At the r²SCAN level, Li6Ir2O7 (P-1) shows a minimum lithium–oxygen bond distance d_min of 1.91 angstrom and a minimum iridium–oxygen bond distance d_min of 1.98 angstrom.
According to r2SCAN+rVV10, Ag3SF6 (Cmc21) has a minimum sulfur–fluorine bond distance d_min of 1.56 angstrom and a minimum silver–fluorine bond distance d_min of 2.32 angstrom.